Simulation summary

crystal & space group & system & theory & remark & result \\
\hline
IrSi & Pnma & interstitial Si & RPBE & the same calculation in r2SCAN missed its lab check on diffusion in compounds; the perfect crystal would probably distort at 0 K; a lower path may exist; the crystal distorts easily, so it may depend on the cell & migration barrier (along a) 1.13 eV \\
C$_2$H$_4$ adsorbed on the fluorinated m-HfO$_2$($\bar{1}$11) surface with a surface F density of 18.3 nm⁻² & - & intact molecule, surface coverage 0.76 nm^-2 & r2SCAN+rVV10 & the surface is metastable, as it has a lower form & net Bader charge on the adsorbate 0.07 e; vacuum level shift on adsorption -0.23 eV \\
Σ41 (443)[1-10] symmetric tilt grain boundary in diamond-cubic Si & - & - & r2SCAN meta-GGA & - & shortest Si-Si distance 2.28 Å \\
amorphous InGaZnO4 of low density (5.24 g/cm³) & - & O atom (bonded to 1 Ga and 3 Zn; 3.74 Å from the defect) at an O vacancy (charge +2; the missing O was bonded to 1 In, 1 Ga and 1 Zn; nearest metals In at 1.8 Å, Zn at 2.1 Å, Ga at 2.5 Å, Zn at 2.8 Å and Zn at 3.1 Å) & LAK on r2SCAN geometries & such values missed their lab check; a learned potential made the glass; includes a lasting rearrangement of the glass & quadrupole coupling C_Q of ¹⁷O 1.65 MHz \\
lanthanum- and fluorine-doped TiO$_2$ anatase (1 La in place of titanium and 1 F in place of oxygen in 16 formula units) & - & stress-free Pm cell, most stable ordering found, in the frame of the ideal anatase cell with a ≤ b & r2SCAN+rVV10 & not checked against measurements; the cell is polar, so this may be a frozen ferroelectric's response; includes local shifts around the defects & ionic polarization from formal charges 2.9 μC/cm² \\
the transition state of the gas-phase addition RuO4 + NH3 → RuO2(NH2O)(OH) & - & singlet path & ωB97X-D3(BJ) & - & magnitude of the imaginary frequency 1041 cm-1; Ru-N distance (additional bond between the two reactants) 2.97 Å; Ru-N Mayer bond order (additional bond between the two reactants) 0.18; total Hirshfeld charge on the first reactant's atoms -0.37 e; magnitude of the net spin population on the first reactant's atoms 0.25 \\
isolated system of one neutral beryllium atom and one neutral thallium atom & - & for the lowest state found, signed by the polarity of the thallium end & scalar-relativistic r2SCAN & - & dipole moment (1.6 Å apart) 0.52 D; dipole moment (1.8 Å apart) 0.35 D; dipole moment (2 Å apart) 0.28 D; dipole moment (2.2 Å apart) 0.34 D; dipole moment (2.4 Å apart) 0.49 D \\
Ta$_3$Be$_2$ & P4/mbm & (100) single crystal, in-plane transport perpendicular to [001], fully diffuse surface scattering (p = 0) & r2SCAN + a Boltzmann size-effect model & not checked against measurements; its bulk resistivity comes from a calculation that missed its lab check; the phonons aren't converged & thin-film resistivity at 295 K (5 nm thick) 52.1 μΩ cm; thin-film resistivity at 295 K (10 nm thick) 44.9 μΩ cm; thin-film resistivity at 295 K (20 nm thick) 41.4 μΩ cm \\